formula & system & functional & remark & result \\
\hline
gas-phase dissociative electron attachment e⁻ + n-C5H12 → CH3CH2CH2CH2CH2⁻ + H & parent molecule: pentane & ωB97M-V//ωB97X-D3(BJ) & not checked against measurements & thermodynamic threshold (T = 0 K) 4.31 eV \\
H-saturated Si(001)-(2×1) surface & reaction GeCl2(g) + H* → GeHCl2* (insertion in a surface bond) at a surface Ge atom next to Si, 2.36 nm² cell & transition-state theory on rev-vdW-DF2//r2SCAN+rVV10 & not checked against measurements & decadic logarithm of the rate of passage over the barrier (s⁻¹ per empty site) starting from gas at 1 Torr and 400 °C -3.7; decadic logarithm of the rate of passage over the barrier (s⁻¹ per empty site) starting from gas at 1 Torr and 600 °C -2.5; decadic logarithm of the rate of passage over the barrier (s⁻¹ per empty site) starting from gas at 1 Torr and 800 °C -1.7; decadic logarithm of the rate of passage over the barrier (s⁻¹ per empty site) starting from gas at 1 Torr and 1000 °C -1.2; log10(k/s⁻¹) from the adsorbed state at 400 °C 3.5; log10(k/s⁻¹) from the adsorbed state at 600 °C 5.6 \\
amorphous Al2O3 with 7.2 F per nm² & ligand transfer F* + Hacac → acac* + HF, which hands acac to a top Al atom (originally bonded to 2 O and 2 F), 1.11 nm² cell & RPBE//r2SCAN+rVV10 & r2SCAN+rVV10 missed its lab check on barriers; a higher saddle may lie on the way; one patch of a glass that a learned potential made; the barrier may be largely the molecule's release from another site; the surface is metastable, as it has a lower form & E$_{a}$ from the adsorbed state 1.39 eV; transition state energy with respect to the separated reactants 0.49 eV; backward barrier from the adsorbed product state 0.02 eV \\
C vacancy near the interface of SiO2 on 4H-SiC(11-20) & 2.2 Å into the 4H-SiC from interface 2, at a site bonded to 4 Si & HISS & one site in one model; the defect moves or rebonds away from this site; a charge may be bound only by the small cell; the same calculation in HSE06 missed its lab check & effective electron correlation energy, U_eff, of the defect in charge state 0 1.97 eV; effective electron correlation energy, U_eff, of the defect in charge state -1 -0.56 eV \\